Calculated properties

TbPtIn (space group P-62m) by DFT-r2SCAN => permittivity at 633 nm (ε1) 4.2, permittivity at 633 nm (ε2) 18
MoPd4Pt4 (space group I4/mmm, No. 139) by DFT-r2SCAN => permittivity at 633 nm (ε1) -23, permittivity at 633 nm (ε2) 38
Ti2RhPt (space group P4/mmm, No. 123) by DFT-r2SCAN => permittivity at 633 nm (ε1) -3.7, permittivity at 633 nm (ε2) 24
SrMgGa2Al (space group I-4m2, No. 119) by DFT-r2SCAN => permittivity at 633 nm (ε1) 1.4, permittivity at 633 nm (ε2) 27